Calculated properties

## alpha-quartz silicon(IV) oxide (P3221, #154), P substitutional on O (P_O), charge +1, spin 1, about C1 symmetry, nucleus: O with 2 Si at 1.59 to 1.64 Å, 3.09 Å from the atom with the most spin
HSE06 hybrid DFT results
remark: the ground state is unsure
l = 1 component of the spin population in the atom's PAW sphere: 0.035 electrons